Calculated properties

Q: What does r2SCAN on HSE06 geometries give for the lithium–carbon complex (Liᵢ–C_{O}) in alpha-quartz silica (charge 0, spin 1/2, about C1 symmetry, nucleus: Si with 3 O at 1.61 to 1.63 Å and 1 C at 1.83 Å, 1.83 Å from the atom with the most spin)?
A: The spin-up minus spin-down electron count in the atom's Voronoi cell is 0.013 electrons.

Task: estimate the DD-PBE0 on HSE06 geometries result for the nitrogen–magnesium complex (NO–MgHf) in monoclinic hafnium oxide (P2₁/c) (charge 0, spin 1/2, on the O site with 3 Hf at a mean 2.08 Å, about C1 symmetry, nucleus: O with 3 Hf at 2.14 to 2.18 Å and 1 Mg at 2.29 Å, 2.67 Å from the atom with the most spin) (remark: the sign means little, as η is near 1).
Answer: CQ(¹⁷O) -0.94 MHz